[rev-vdW-DF2] the reaction SiI3N(C(CH3)(NCH(CH3)2))(CH(CH3)2)* → SiI2N(C(CH3)(NCH(CH3)2))(CH(CH3)2)* + I* on Ni/Si-terminated NiSi(010) (axes b < a < c) (remark: this method missed its lab check; the surface itself rearranges): transition-state energy referenced to the vapor-phase reactant = -0.72 eV
[LAK on r²SCAN geometries] a-In-Ga-O (cation ratio In:Ga = 2:1), O atom (bonded to 3 In and 1 Ga; 3.09 Å from the defect) at an O vacancy (charge 0; the missing O was bonded to 1 In and 2 Ga; nearest metals Ga at 1.5 Å, In at 2.1 Å, Ga at 2.1 Å, In at 3.0 Å and In at 3.5 Å) (remark: such values missed their lab check; a learned potential made the glass): C_Q(¹⁷O) = 3.27 MHz
[RPBE ΔSCF on r²SCAN+rVV10 geometries] Au(111) (clean surface), C atom (in C3H9Si; bonded to 3 H and Si; one of 3 alike) of the adsorbed product of the step SiMe3(NMe2) → SiMe3* + NMe2*, adsorbate coverage of 0.86 per nm² (remark: its lab check passed, but had no case like this; the real surface's full reconstruction is left out; the product may have lower forms): C 1s core-level binding energy relative to E_F (calibrated against one experimental peak) = 283.63 eV
[HSE06] ordered Hf₀.₅Zr₀.₅O₂ (Pc), yttrium replacing hafnium next to nitrogen replacing oxygen, polar orthorhombic phase, Hf and Zr in alternate (001) planes, charge +3, spin 1/2, on the O site with 2 Hf and 1 Zr at a mean 2.11 Å, about C1 symmetry, nucleus: O with 1 N at 1.35 Å, 1 Hf at 2.23 Å, 1 Zr at 2.34 Å and 1 Y at 2.45 Å, 1.35 Å from the atom with the most spin: net p-electron spin within the atom's projector augmented-wave sphere = 0.095 electrons
[r²SCAN ΔSCF on r²SCAN+rVV10 geometries] pristine (101̄0) facet of β-phase Si₃N₄, C atom (in CH3Ga; bonded to 3 H and Ga) of reacted GaMe3 (split into CH3Ga (on N) and 2 × CH3 (on Si)), adsorbate coverage of 0.76 per nm² (remark: its lab check passed, but had no case like this; other products may be lower): binding energy E_b of the carbon 1s level with respect to the vacuum level of the surface without adsorbates (calibrated to one measured line) = 290.58 eV
[LAK on r²SCAN geometries] amorphous In-Ga oxide (In:Ga = 1:2), Ga atom (bonded to 6 O; 3.77 Å from the defect) at an O vacancy holding one H (charge +1; as H on metal; the missing O was bonded to 1 In and 2 Ga; nearest metals Ga at 1.8 Å, Ga at 1.9 Å, In at 2.1 Å, Ga at 3.0 Å and Ga at 3.3 Å) (remark: such values missed their lab check; a learned potential made the glass): gallium-71 quadrupolar coupling C_Q = 5.7 MHz
[PBEsol on HSE06 geometries] bixbyite In2O3 (Ia-3), Mg on In's site next to Si on In's site, charge +1, spin 1/2, on the In site with 6 O at a mean 2.18 Å and the In site with 6 O at a mean 2.19 Å, about C1 symmetry, nucleus: O with 4 In at 2.13 to 2.23 Å, 2.67 Å from the atom with the most spin (remark: a lower, rearranged state exists): isotropic ¹⁷O hyperfine constant A_iso = -1.61 MHz, electron–nuclear dipolar coupling constant T for ¹⁷O (A∥ = A_iso + 2T) = -12.2 MHz, quadrupolar coupling constant χ of oxygen-17 = 0.00 MHz, integrated spin magnetization in the atom's Voronoi volume = 0.073 electrons
[TASK on r²SCAN+rVV10 geometries] TiN/o-HfO₂/TiN stack in short circuit ((001)-oriented Pca2_1 film, Ti-terminated (111) electrodes), abrupt monodomain MFM stack, ferroelectric of 8 cation layers, rs-TiN strained to its lattice, P with respect to cubic fluorite (remark: not checked against measurements): normal component of the electric field within the film (negative if directed against the polarisation) = 0.6 MV/cm
[r²SCAN+rVV10//rev-vdW-DF2] the reaction Ru(dmbd)(CO)3* → Ru(dmbd)(CO)2* + CO* on Al-terminated RuAl(100) precovered with 14.9 Al per nm², 1.61 nm² cell, dmbd: 2,3-dimethylbutadiene (remark: the same calculation in rev-vdW-DF2 missed its lab check on clean surfaces' barriers; the surface itself rearranges; an adsorbed state may be short-lived; the saddle has no imaginary mode on a rigid slab; the layer is metastable; the saddle is mainly another motion than the bond's breaking): energy barrier for the surface reaction from the adsorbed initial state = 0.84 eV
[PBEsol ΔSCF on r²SCAN+rVV10 geometries] hydroxylated monoclinic ZrO₂(1̄11) surface (4.5 bridging OH/nm²), Cl atom (in ClP; bonded to P; accepting an H bond from O) of reacted PCl3 (split into ClP (on O) and 2 × Cl (on Zr)), adsorbate coverage of 0.75 per nm² (remark: not checked against measurements; other products may be lower): ΔBE(Cl 2p3/2) vs. Cl bonded to P in PCl₃(g) = -2.95 eV
[HSE06 on r²SCAN geometries] a-In-Zn-O (cation ratio In:Zn = 1:5), O atom (bonded to 4 Zn at 1.91 to 2.03 Å), melt-quench model no. 6, without defects (remark: such values missed their lab check; a learned potential made the glass): C_Q(¹⁷O) = 2.25 MHz
[rev-vdW-DF2] the reaction TiI4* + H* → TiI3* + HI* on Al-terminated Al3Ti(110) precovered with 17.1 H per nm², 1.4 nm² cell (remark: the surface itself rearranges; the layer rearranges into a higher form than its reference, and a lower one may exist; close to its periodic image, so may depend on the cell's size; the search may have missed a lower arrangement of the layer): transition-state Ti–I bond length for the bond being broken = 5.34 Å, forming I-H bond distance at the TS = 1.82 Å, transition-state imaginary-mode wavenumber with immobile slab atoms, sign dropped = 38 cm^-1, net QTAIM charge on the adsorbate in the transition state = -0.96 e, zero-point energy correction to the forward activation energy = -0.08 eV